Calculated properties

ordered Ta₀.₅Nb₀.₅C in P6̄m2, +2.25% biaxial strain in the (10-10) plane
functional: DFT (PBEsol)
density of states at the Fermi energy: 0.837 states/eV per atom
mean carrier speed at the Fermi energy: 3.583 10⁵ m/s
E_strain: 22.20 meV per atom
average in-plane stress (tensile positive): 13.69 GPa

Cd₃SeTe₂ in P6̄m2
functional: r2SCAN meta-GGA
density of states at the Fermi energy: 0.223 states/eV per atom

Cs2HgBiF6 in Fm-3m
functional: DFT (PBEsol)
density of states at the Fermi energy: 0.350 states/eV per atom

YAg₅ in P6/mmm
functional: DFT (PBEsol)
density of states at the Fermi energy: 0.496 states/eV per atom

MnPdPtNi in Pmmm, at 8 GPa
functional: DFT-LDA
density of states at the Fermi energy: 1.021 states/eV per atom
mean carrier speed at the Fermi energy: 2.968 10⁵ m/s
spin polarization around the Fermi energy: 8.10 %
largest on-site spin moment: 3.395 μB

CsK4 in C2/m, on the lattice of CsRb4
functional: DFT-LDA
remark: doubtful
density of states at the Fermi energy: 0.786 states/eV per atom

NiZnPb₂ in P3̄m1
functional: DFT (PBEsol)
density of states at the Fermi energy: 0.392 states/eV per atom
isotropic shear modulus μ (Hill approximation): 28.02 GPa
E_Hill: 74.04 GPa
elastic stiffness c11: 98.76 GPa
elastic stiffness c12: 50.77 GPa
elastic stiffness c13: 50.77 GPa

ordered FeGe₀.₂₅Si₀.₇₅ in R3
functional: DFT (PBE)
density of states at the Fermi energy: 0.934 states/eV per atom
largest on-site spin moment: 1.027 μB

Pb2HfNbO6 in P4mm
functional: RPBE
density of states at the Fermi energy: 0.524 states/eV per atom

MoP in P6₃/mmc, -1.5% uniaxial strain along [1-100]
functional: DFT (PBE)
remark: doubtful
density of states at the Fermi energy: 0.457 states/eV per atom

CrReO6 in P4/mmm, at 5 GPa
functional: DFT (PBE)
density of states at the Fermi energy: 0.304 states/eV per atom

Sn2Ga2Te5 in P-3m1, on the lattice of Ge2Ga2Te5
functional: DFT-LDA
remark: doubtful
density of states at the Fermi energy: 0.473 states/eV per atom

FeNbSe₄ in Cm, -0.5% biaxial strain in the (100) plane
functional: PBE+D3(BJ)
density of states at the Fermi energy: 0.325 states/eV per atom
E_strain: 0.529 meV per atom
average in-plane stress (tensile positive): -0.856 GPa

W₂VS₄Se₂ in Cm
functional: DFT (PBE)
density of states at the Fermi energy: 0.426 states/eV per atom

rutile PtO₂
functional: r2SCAN meta-GGA
density of states at the Fermi energy: 0.295 states/eV per atom

CdSiN2 in P-6m2
functional: r2SCAN+rVV10
density of states at the Fermi energy: 0.441 states/eV per atom
mean carrier speed at the Fermi energy: 4.092 10⁵ m/s

Tl₂TaNbS₅O in Pmmm
functional: DFT (PBE)
remark: doubtful
density of states at the Fermi energy: 0.216 states/eV per atom

Ag₄PdNiSn₂ in P4̄m2
functional: SCAN
remark: doubtful
density of states at the Fermi energy: 0.392 states/eV per atom

ZnSiPBi in R3m, at 2 GPa
functional: r2SCAN meta-GGA
remark: doubtful: the k-mesh, or the interpolation on it, may be too coarse
density of states at the Fermi energy: 0.576 states/eV per atom
mean carrier speed at the Fermi energy: 5.219 10⁵ m/s

CuZnAlSb₂ in Pmmm
functional: DFT-LDA
density of states at the Fermi energy: 0.421 states/eV per atom

TiPTe₃, freestanding sheet
functional: DFT-LDA
remark: doubtful
density of states at the Fermi energy: 0.903 states/eV per atom
spin polarization around the Fermi energy: 27.08 %
largest on-site spin moment: 0.449 μB

VRe₂Sn in Ama2
functional: r2SCAN meta-GGA
density of states at the Fermi energy: 0.773 states/eV per atom

Ta2Te3Se in P3m1
functional: SCAN
density of states at the Fermi energy: 0.813 states/eV per atom

VN in Fm3̄m
functional: DFT-LDA
density of states at the Fermi energy: 0.827 states/eV per atom
mean carrier speed at the Fermi energy: 4.715 10⁵ m/s

MnCoNi₆ in P4/mmm, +0.8% biaxial strain in the (001) plane
functional: DFT (PBEsol)
density of states at the Fermi energy: 1.096 states/eV per atom
spin polarization around the Fermi energy: -65.30 %
largest on-site spin moment: 3.189 μB
E_strain: 0.995 meV per atom
average in-plane stress (tensile positive): 2.253 GPa

C15 TiCo2 in Fd-3m, -1.5% uniaxial strain along [001]
functional: DFT (PBEsol)
density of states at the Fermi energy: 1.448 states/eV per atom
E_strain: 2.417 meV per atom
stress along the uniaxial loading direction (positive for tension): -3.948 GPa

Mn3Ni3AsP2 in P-62m
functional: DFT (PBE)
remark: not the ground state
density of states at the Fermi energy: 0.786 states/eV per atom
spin polarization around the Fermi energy: -29.67 %
largest on-site spin moment: 2.588 μB

RhSn in P6₃/mmc
functional: r2SCAN meta-GGA
density of states at the Fermi energy: 0.332 states/eV per atom
mean carrier speed at the Fermi energy: 8.596 10⁵ m/s

PtNiGeSi in Pmn21, +0.75% shear strain between [100] and [010]
functional: DFT-LDA
density of states at the Fermi energy: 0.311 states/eV per atom

C15 HfV₂
functional: DFT (PBEsol)
density of states at the Fermi energy: 2.117 states/eV per atom

α-Ti₃Au
functional: r2SCAN meta-GGA
density of states at the Fermi energy: 1.722 states/eV per atom
isotropic shear modulus μ (Hill approximation): 23.53 GPa
E_Hill: 66.96 GPa
elastic stiffness c11: 180.3 GPa
elastic stiffness c12: 126.0 GPa
elastic stiffness c44: 21.38 GPa

TaWCN in P3m1
functional: DFT (PBE)
density of states at the Fermi energy: 0.190 states/eV per atom